First-principles data

| crystal | case | method | remark | result |
|---|---|---|---|---|
| isolated system of one neutral silicon atom and one neutral cobalt atom | lowest-energy electronic solution found, vs. two non-interacting atoms | scalar-relativistic r2SCAN | not checked against measurements; r2SCAN's free Co atom has a configuration that isn't the lowest in CCSD(T) | interaction energy ΔE_int at 1.4 Å 5.882 eV; interaction energy ΔE_int at 1.5 Å 2.504 eV; interaction energy ΔE_int at 1.6 Å 0.142 eV; interaction energy ΔE_int at 1.8 Å -2.241 eV; interaction energy ΔE_int at 2 Å -2.981 eV |
| an isolated pair of neutral In and Ir atoms | lowest electronic state found, relative to the separate atoms | scalar-relativistic CCSD(T) | not checked against measurements; lacks spin-orbit coupling, which matters here | interaction energy ΔE_int at 1.1 Å 189.3 eV; interaction energy ΔE_int at 1.2 Å 122.3 eV; interaction energy ΔE_int at 1.3 Å 78.95 eV; interaction energy ΔE_int at 1.4 Å 50.73 eV; interaction energy ΔE_int at 1.5 Å 32.26 eV; interaction energy ΔE_int at 1.6 Å 20.02 eV |
| isolated system of one neutral carbon atom and one neutral yttrium atom | lowest-energy electronic solution found, vs. two non-interacting atoms | scalar-relativistic MP2 | not checked against measurements | interaction energy ΔE_int at 0.125 Å 10892.0 eV; interaction energy ΔE_int at 0.15 Å 7855.7 eV; interaction energy ΔE_int at 0.2 Å 4570.0 eV; interaction energy ΔE_int at 0.25 Å 2966.0 eV; interaction energy ΔE_int at 0.3 Å 2000.6 eV; interaction energy ΔE_int at 0.35 Å 1373.9 eV |
| an isolated pair of neutral F and Ba atoms | lowest electronic state found, relative to the separate atoms | scalar-relativistic Hartree-Fock | not checked against measurements | interaction energy ΔE_int at 0.5 Å 967.4 eV; interaction energy ΔE_int at 0.6 Å 563.0 eV; interaction energy ΔE_int at 0.7 Å 349.1 eV; interaction energy ΔE_int at 0.8 Å 215.6 eV; interaction energy ΔE_int at 0.9 Å 129.1 eV; interaction energy ΔE_int at 1 Å 76.68 eV |
| isolated system of one neutral molybdenum atom and one neutral osmium atom | lowest-energy electronic solution found, vs. two non-interacting atoms | scalar-relativistic ωB97M-V | not checked against measurements | interaction energy ΔE_int at 0.8 Å 646.4 eV; interaction energy ΔE_int at 0.9 Å 380.5 eV; interaction energy ΔE_int at 1 Å 225.9 eV |
| isolated system of one neutral nickel atom and one neutral tellurium atom | lowest-energy electronic solution found, vs. two non-interacting atoms | scalar-relativistic CCSD(T) | not checked against measurements; less sure, as one determinant describes the pair poorly | interaction energy ΔE_int at 1.8 Å 0.787 eV; interaction energy ΔE_int at 2 Å -1.844 eV; interaction energy ΔE_int at 2.2 Å -2.691 eV |
| isolated system of one neutral silicon atom and one neutral chlorine atom | lowest-energy electronic solution found, vs. two non-interacting atoms | scalar-relativistic CCSD(T) | not checked against measurements | interaction energy ΔE_int at 0.125 Å 11902.9 eV; interaction energy ΔE_int at 0.15 Å 8699.1 eV; interaction energy ΔE_int at 0.2 Å 5035.1 eV; interaction energy ΔE_int at 0.25 Å 3164.7 eV; interaction energy ΔE_int at 0.3 Å 2140.7 eV; interaction energy ΔE_int at 0.35 Å 1546.1 eV |
| isolated system of one neutral nitrogen atom and one neutral molybdenum atom | lowest-energy electronic solution found, vs. two non-interacting atoms | scalar-relativistic CCSD(T) | not checked against measurements | interaction energy ΔE_int at 0.3 Å 2384.3 eV; interaction energy ΔE_int at 0.35 Å 1619.7 eV; interaction energy ΔE_int at 0.4 Å 1138.1 eV; interaction energy ΔE_int at 0.45 Å 824.9 eV; interaction energy ΔE_int at 0.5 Å 612.9 eV; interaction energy ΔE_int at 0.6 Å 350.1 eV |
| isolated system of one neutral calcium atom and one neutral germanium atom | lowest-energy electronic solution found, vs. two non-interacting atoms | scalar-relativistic r2SCAN | not checked against measurements | interaction energy ΔE_int at 1.8 Å 3.695 eV; interaction energy ΔE_int at 2 Å 1.191 eV; interaction energy ΔE_int at 2.2 Å -0.318 eV; interaction energy ΔE_int at 2.4 Å -1.377 eV |
| isolated system of one neutral neon atom and one neutral zinc atom | lowest-energy electronic solution found, vs. two non-interacting atoms | scalar-relativistic CCSD(T) | not checked against measurements | interaction energy ΔE_int at 1 Å 48.22 eV; interaction energy ΔE_int at 1.1 Å 29.48 eV; interaction energy ΔE_int at 1.2 Å 18.32 eV; interaction energy ΔE_int at 1.3 Å 11.64 eV; interaction energy ΔE_int at 1.4 Å 7.608 eV; interaction energy ΔE_int at 1.5 Å 5.121 eV |
| an isolated pair of neutral Mo and Sb atoms | lowest electronic state found, relative to the separate atoms | scalar-relativistic Hartree-Fock | not checked against measurements | interaction energy ΔE_int at 0.35 Å 8423.3 eV; interaction energy ΔE_int at 0.4 Å 5782.8 eV; interaction energy ΔE_int at 0.45 Å 4151.1 eV; interaction energy ΔE_int at 0.5 Å 3084.1 eV; interaction energy ΔE_int at 0.6 Å 1781.2 eV; interaction energy ΔE_int at 0.7 Å 1036.0 eV |
| isolated system of one neutral silicon atom and one neutral hafnium atom | lowest-energy electronic solution found, vs. two non-interacting atoms | scalar-relativistic Hartree-Fock | not checked against measurements; lacks spin-orbit coupling, which matters here | interaction energy ΔE_int at 1.5 Å 15.11 eV; interaction energy ΔE_int at 1.6 Å 9.824 eV; interaction energy ΔE_int at 1.8 Å 3.778 eV; interaction energy ΔE_int at 2 Å 1.010 eV; interaction energy ΔE_int at 2.2 Å -0.544 eV |
| isolated system of one neutral argon atom and one neutral arsenic atom | lowest-energy electronic solution found, vs. two non-interacting atoms | scalar-relativistic CCSD(T) | not checked against measurements | interaction energy ΔE_int at 0.9 Å 162.7 eV; interaction energy ΔE_int at 1 Å 109.9 eV; interaction energy ΔE_int at 1.1 Å 73.90 eV; interaction energy ΔE_int at 1.2 Å 49.46 eV; interaction energy ΔE_int at 1.3 Å 33.14 eV; interaction energy ΔE_int at 1.4 Å 22.36 eV |
| isolated system of one neutral sulfur atom and one neutral tin atom | lowest-energy electronic solution found, vs. two non-interacting atoms | scalar-relativistic PBE0 | not checked against measurements | interaction energy ΔE_int at 1.2 Å 54.12 eV; interaction energy ΔE_int at 1.3 Å 35.03 eV; interaction energy ΔE_int at 1.4 Å 21.64 eV; interaction energy ΔE_int at 1.5 Å 12.25 eV; interaction energy ΔE_int at 1.6 Å 5.752 eV; interaction energy ΔE_int at 1.8 Å -1.496 eV |
| isolated system of one neutral zinc atom and one neutral krypton atom | lowest-energy electronic solution found, vs. two non-interacting atoms | scalar-relativistic PBE0 | not checked against measurements | interaction energy ΔE_int at 1.2 Å 52.02 eV; interaction energy ΔE_int at 1.3 Å 35.14 eV; interaction energy ΔE_int at 1.4 Å 23.99 eV; interaction energy ΔE_int at 1.5 Å 16.55 eV; interaction energy ΔE_int at 1.6 Å 11.58 eV; interaction energy ΔE_int at 1.8 Å 5.930 eV |
| isolated system of one neutral magnesium atom and one neutral chromium atom | lowest-energy electronic solution found, vs. two non-interacting atoms | scalar-relativistic LDA | not checked against measurements | interaction energy ΔE_int at 0.15 Å 9981.8 eV; interaction energy ΔE_int at 0.2 Å 5689.6 eV; interaction energy ΔE_int at 0.25 Å 3579.0 eV; interaction energy ΔE_int at 0.3 Å 2434.1 eV; interaction energy ΔE_int at 0.35 Å 1677.2 eV; interaction energy ΔE_int at 0.4 Å 1161.8 eV |
| an isolated pair of neutral C and Ga atoms | lowest electronic state found, relative to the separate atoms | scalar-relativistic PBE0 | not checked against measurements | interaction energy ΔE_int at 0.125 Å 8948.5 eV; interaction energy ΔE_int at 0.15 Å 6460.3 eV; interaction energy ΔE_int at 0.2 Å 3660.4 eV; interaction energy ΔE_int at 0.25 Å 2270.4 eV; interaction energy ΔE_int at 0.3 Å 1517.3 eV; interaction energy ΔE_int at 0.35 Å 1067.7 eV |
| isolated system of one neutral copper atom and one neutral xenon atom | lowest-energy electronic solution found, vs. two non-interacting atoms | scalar-relativistic LDA | not checked against measurements | interaction energy ΔE_int at 2.2 Å 0.074 eV; interaction energy ΔE_int at 2.4 Å -0.266 eV; interaction energy ΔE_int at 2.6 Å -0.332 eV |
| isolated system of one neutral bromine atom and one neutral rhenium atom | lowest-energy electronic solution found, vs. two non-interacting atoms | scalar-relativistic LDA | not checked against measurements | interaction energy ΔE_int at 0.35 Å 8935.5 eV; interaction energy ΔE_int at 0.4 Å 6111.4 eV; interaction energy ΔE_int at 0.45 Å 4310.5 eV; interaction energy ΔE_int at 0.5 Å 3083.1 eV; interaction energy ΔE_int at 0.6 Å 1609.7 eV; interaction energy ΔE_int at 0.7 Å 899.9 eV |
| an isolated pair of neutral Ge and Cd atoms | lowest electronic state found, relative to the separate atoms | scalar-relativistic Hartree-Fock | not checked against measurements | interaction energy ΔE_int at 2.4 Å 0.106 eV |
| an isolated pair of neutral Cl and W atoms | lowest electronic state found, relative to the separate atoms | scalar-relativistic Hartree-Fock | not checked against measurements; lacks spin-orbit coupling, which matters here | interaction energy ΔE_int at 1 Å 138.5 eV; interaction energy ΔE_int at 1.1 Å 90.75 eV; interaction energy ΔE_int at 1.2 Å 59.41 eV; interaction energy ΔE_int at 1.3 Å 38.68 eV; interaction energy ΔE_int at 1.4 Å 24.95 eV; interaction energy ΔE_int at 1.5 Å 15.75 eV |
| isolated system of one neutral iron atom and one neutral yttrium atom | lowest-energy electronic solution found, vs. two non-interacting atoms | scalar-relativistic r2SCAN | not checked against measurements | interaction energy ΔE_int at 0.6 Å 925.7 eV; interaction energy ΔE_int at 0.7 Å 528.7 eV; interaction energy ΔE_int at 0.8 Å 294.0 eV; interaction energy ΔE_int at 0.9 Å 167.5 eV; interaction energy ΔE_int at 1 Å 97.63 eV; interaction energy ΔE_int at 1.1 Å 57.30 eV |
| isolated system of one neutral strontium atom and one neutral cadmium atom | lowest-energy electronic solution found, vs. two non-interacting atoms | scalar-relativistic ωB97M-V | not checked against measurements | interaction energy ΔE_int at 1.3 Å 63.63 eV; interaction energy ΔE_int at 1.4 Å 44.22 eV; interaction energy ΔE_int at 1.5 Å 31.24 eV; interaction energy ΔE_int at 1.6 Å 22.46 eV; interaction energy ΔE_int at 1.8 Å 12.30 eV; interaction energy ΔE_int at 2 Å 7.149 eV |
| isolated system of one neutral bromine atom and one neutral cadmium atom | lowest-energy electronic solution found, vs. two non-interacting atoms | scalar-relativistic Hartree-Fock | not checked against measurements | interaction energy ΔE_int at 2.2 Å -0.751 eV; interaction energy ΔE_int at 2.4 Å -1.375 eV |